First-principles data

According to r2SCAN+rVV10, the (111) surface plane of monoclinic Se2Te (#12) (terminated by Se2Te over Se2Te, from the bulk band edges) has a CBM depth below vacuum of 4.2 eV.

At the r2SCAN+U level, the (001) surface of FeTi2O5 (Cmcm) (ending in O over Ti, from the bulk band edges) shows a CBM depth below vacuum of 3.8 eV.

According to DFT-HSE06, the (001) surface plane of monoclinic BaIn2O4 (#14) (terminated by O over BaIn2O2, from the bulk band edges) has a CBM depth below vacuum of 3.5 eV.

At the r2SCAN+rVV10 level, the (102) surface plane of tetragonal copper aluminum ditelluride (#122) (terminated by CuAlTe2 over CuAlTe2, from the bulk band edges) shows a CBM depth below vacuum of 3.3 eV.

At the DFT-HSE06 level, the (110) surface plane of cubic Cs2I6Po (#225) (terminated by a half-occupied layer of I over Cs2PoI2, from the bulk band edges) shows a CBM depth below vacuum of 4.5 eV.

According to DFT-HSE06, the (001) surface plane of monoclinic C4H16I4N2O2Pb (#14) (terminated by H over HI, from the bulk band edges) has a CBM depth below vacuum of 3.1 eV.

According to DFT-HSE06, the (010) surface plane of orthorhombic Au2BaSe4Si (#23) (terminated by 2 Se over BaAu2Si, from the bulk band edges) has a CBM depth below vacuum of 4.0 eV.

According to r2SCAN+rVV10, the (100) surface plane of orthorhombic tetraindium tritelluride (#58) (terminated by In over In and InTe3, from the bulk band edges) has a CBM depth below vacuum of 3.8 eV.

At the DFT-HSE06 level, the (10-11) surface plane of hexagonal Ba5Sb3 (#193) (terminated by a half-occupied layer of Ba over Sb, Ba, BaSb, Ba, Sb, 2 Ba and Sb, from the bulk band edges) shows a CBM depth below vacuum of 2.4 eV.

According to DFT-HSE06, the (100) surface plane of Dion–Jacobson NdO7RbTa2 (#123) (terminated by RbNdO2 over Ta2O5, from the bulk band edges) (remark: 4f levels left out) has a CBM depth below vacuum of 1.7 eV.

At the r2SCAN+rVV10 level, the (100) surface of Pd(SO4)2 (C2/m) (ending in O over S, O and 2 O, from the bulk band edges) shows a CBM depth below vacuum of 7.7 eV.

According to DFT-HSE06, the (001) surface plane of tetragonal ClPrTe (#129) (terminated by a half-occupied layer of Cl over Pr, from the bulk band edges) (remark: 4f levels left out) has a CBM depth below vacuum of 5.1 eV.

At the DFT-r2SCAN level, the (331) surface of cubic Rb2TiF6 (Fm-3m) (ending in 2 F over RbF, from the bulk band edges) shows a CBM depth below vacuum of 3.4 eV.

According to DFT-r2SCAN, the (110) surface plane of orthorhombic ordered Cd0.5Zn0.5S (#26) (terminated by CdZnS2 over CdZnS2, from the bulk band edges) has a CBM depth below vacuum of 4.2 eV.

According to r2SCAN+rVV10, the (100) surface plane of orthorhombic Cl5Cs2Dy (#62) (terminated by 2 Cl over Cs, Cl, Dy and Cs, from the bulk band edges) (remark: 4f levels left out) has a CBM depth below vacuum of 2.0 eV.

At the DFT-r2SCAN level, the (210) surface plane of cubic calcium nitride fluoride (#227) (terminated by Ca over Ca2N2F2, from the bulk band edges) shows a CBM depth below vacuum of 0.8 eV.

At the DFT-HSE06 level, the (101) surface plane of orthorhombic H6Mg2Na2Ni (#62) (terminated by Na over NaH2, from the bulk band edges) shows a CBM depth below vacuum of 0.8 eV.

According to DFT-r2SCAN, the (001) surface plane of alpha-Al2Ca3N4 (terminated by N over Ca, from the bulk band edges) has a CBM depth below vacuum of 0.7 eV.

At the DFT-HSE06 level, the (100) surface plane of orthorhombic strontium tetraborate (#31) (terminated by B over 2 O, from the bulk band edges) shows a CBM depth below vacuum of -0.1 eV.

According to DFT-HSE06, the (110) surface plane of gugiaite (BeCa2O7Si2) (terminated by SiO over 2 O, from the bulk band edges) has a CBM depth below vacuum of 1.4 eV.

At the DFT-r2SCAN level, the (010) surface plane of beta-B4Gd2O9 (terminated by O over Gd, from the bulk band edges) shows a CBM depth below vacuum of 1.6 eV.

According to DFT-r2SCAN, the (100) surface plane of monoclinic Cl2Cu2O6Se2Sr (#4) (terminated by O over SrSeCl, from the bulk band edges) has a CBM depth below vacuum of 5.5 eV.

At the DFT-HSE06 level, the (001) surface plane of triclinic AlCu4Ga3Se8 (#1) (terminated by Cu over Se, Cu, Se, Ga, Se, Ga, Se, Cu, Se, Cu, Se and Al, from the bulk band edges) shows a CBM depth below vacuum of 4.0 eV.

At the DFT-r2SCAN level, the (110) surface of Cu2HgSiTeS3 (Cm) (ending in half a plane of Hg over S, from the bulk band edges) shows a CBM depth below vacuum of 4.5 eV.

According to DFT-HSE06, the (100) surface plane of orthorhombic C2CaO6Sr (#26) (terminated by O over SrCO, from the bulk band edges) has a CBM depth below vacuum of 1.3 eV.

At the DFT-r2SCAN level, the (110) surface plane of α-magnesium nitride (terminated by Mg2N over Mg2N2, from the bulk band edges) shows a CBM depth below vacuum of 2.3 eV.

According to DFT-HSE06, the (101) surface plane of tetragonal cupric oxide (#131) (terminated by O over 2 Cu, from the bulk band edges) has a CBM depth below vacuum of 3.7 eV.

At the DFT-HSE06 level, the (110) surface plane of monoclinic GdO24Y15 (#5) (terminated by Y3O6 over Y, from the bulk band edges) shows a CBM depth below vacuum of 0.2 eV.

At the DFT-r2SCAN level, the (011) surface plane of orthorhombic Cl3La2N (#72) (terminated by La over Cl, from the bulk band edges) shows a CBM depth below vacuum of 1.2 eV.

At the DFT-HSE06 level, the (111) surface plane of orthorhombic O4ScW (#65) (terminated by 2 O over ScW, from the bulk band edges) shows a CBM depth below vacuum of 3.7 eV.

At the DFT-r2SCAN level, the (001) surface plane of monoclinic LaO12Y7 (#15) (terminated by O over YO, O and LaY, from the bulk band edges) shows a CBM depth below vacuum of 0.3 eV.

At the DFT-r2SCAN level, the (10-11) surface of Li2NbF6 (P-31m) (ending in F over F and Li, from the bulk band edges) shows a CBM depth below vacuum of 4.4 eV.